First-principles data

transition-state theory on optB88-vdW//r²SCAN+rVV10 gives the reaction [C6H6N]* + GaMe3 → Me* + [C6H6N]GaMe2 (GaMe3 = trimethylgallium) at a full inhibitor layer of aniline (bound by aniline + OH* → C6H6N* + H2O; 4.2 per nm²) on amorphous HfO2 with 6.7 OH/nm² (1.19 nm² cell, gas at 10 Pa) (remark: not checked against measurements; from a constrained structure, not a true saddle; one patch of a glass that a learned potential made; with estimated vibrations) a log10 of the forward rate constant from the adsorbed state (s⁻¹) at 250 °C of -9.1.
transition-state theory on rev-vdW-DF2//r²SCAN+rVV10 gives the reaction [CH3O]* + Ru(PhEt)(Et-chd) → [CH3O]Ru(PhEt)* + Et-chd (Ru(PhEt)(Et-chd) = (1-ethyl-1,4-cyclohexadiene)(ethylbenzene)ruthenium) at a full inhibitor layer of trimethoxy(propyl)silane (bound by Si(nPr)(OMe)3 → SiC5H13O2* + CH3O*; 1.7 per nm²), less one molecule per cell, on clean TiN(100) (1.78 nm² cell, gas at 10 Pa) (remark: not checked against measurements; a spectator ligand has slipped on or left its metal; from a constrained structure, not a true saddle; with estimated vibrations) a log10 of the forward rate constant from the adsorbed state (s⁻¹) at 250 °C of -14.3.
transition-state theory on optB88-vdW//r²SCAN+rVV10 gives the reaction MoO2Cl2 → MoO2Cl2* (between the inhibitors) at a full inhibitor layer of ethanol (bound by EtOH → C2H5O* + ½ H2; 6.7 per nm²), less one molecule per cell, on bare W(110) (1.48 nm² cell, gas at 10 Pa) (remark: not checked against measurements; from a constrained structure, not a true saddle; the adsorbed precursor is ionized, so this holds only at about one per cell; the inhibitors move aside, over an unknown barrier; the reference layer relaxed to a lower form; the top may be a constrained point on the way into the layer; with estimated vibrations) a log10 of the forward rate constant from the adsorbed state (s⁻¹) at 400 °C of 8.5.
transition-state theory on optB88-vdW//r²SCAN+rVV10 gives the reaction Ta(NMe2)5 → C10H29N5Ta* + H* (by C-H scission; Ta(NMe2)5 = pentakis(dimethylamido)tantalum) at a full inhibitor layer of aniline (bound by aniline → C6H6N* + ½ H2; 5.4 per nm²), less one molecule per cell, on Cu(111) (clean surface) (1.48 nm² cell, gas at 10 Pa) (remark: not checked against measurements; from a constrained structure, not a true saddle; with estimated vibrations) a log10 of the forward rate constant from the adsorbed state (s⁻¹) at 250 °C of -19.6.
transition-state theory on rev-vdW-DF2//r²SCAN+rVV10 predicts that the reaction O-[C3H9Si]* + Cu(dmap)2 → O-Cu(dmap)* + [C3H9Si]dmap (Cu(dmap)2 = bis(1-dimethylamino-2-propoxo)copper) at a full inhibitor layer of (dimethylamino)trimethylsilane (bound by SiMe3(NMe2) + H* → SiC3H9* + C2H7N; 0.7 per nm²) on methylated amorphous SiO2 (a model of SiOCH), with 2.8 Si-CH3 and 1.4 OH per nm² (1.45 nm² cell, gas at 10 Pa) (remark: not checked against measurements; one patch of a glass that a learned potential made; the slab may have a lower form; with estimated vibrations) has a log10 of the forward rate constant from the adsorbed state (s⁻¹) at 250 °C of -2.1.
transition-state theory on optB88-vdW//r²SCAN+rVV10 predicts that the reaction SiH2(NEt2)2 → C8H21N2Si* + H* (by C-H scission; SiH2(NEt2)2 = bis(diethylamino)silane) at a full inhibitor layer of butanethiol (bound by BuSH → C4H9S* + ½ H2; 5.7 per nm²), less one molecule per cell, on bare Ru(0001) (1.57 nm² cell, gas at 10 Pa) (remark: not checked against measurements; an unconfirmed saddle; with estimated vibrations) has a log10 of the forward rate constant from the adsorbed state (s⁻¹) at 250 °C of -0.7.
transition-state theory on HSE06-D3(BJ)//r²SCAN+rVV10 predicts that the reaction Si-H* + MoCl5 → Si-MoCl4* + HCl on β-Si3N4(0001) with 6.0 Si-H and 6.0 NH per nm² (1.50 nm² cell, gas at 10 Pa) (remark: r2SCAN+rVV10 missed its lab check on sticking probabilities; an approximate top, which may be no true saddle; includes a rearrangement of the surface; the adsorbed molecule has a nearly broken bond) has a log10 of the forward rate constant from the adsorbed state (s⁻¹) at 250 °C of -5.0.